DFT results

Within PET-OMAD-S+D3(BJ) (machine-learned potential), 1T-HfS2 (space group P-3m1) is found to have a wavenumber of the lowest-lying optical phonon at the Brillouin zone centre (negative if imaginary) of 154.6 1/cm. Within hybrid DFT (HSE06), ZnRuNa₂C₆N₆ (space group #225) is found to have a mean atomic volume of 18.6 Å³/atom. Within TASK, zinc-blende AlAs (space group F-43m) (-1% biaxial strain in the (111) plane) is found to have a computed VBM–CBM gap of 2.36 eV. In experiments on unstrained AlAs (F-43m), the band gap is 2.15 eV (300 K). KMg4Sb3 (space group R-3m) was studied in mTASK, where its direction-averaged hole mass m_h (harmonic mean) equals 0.406 m_e.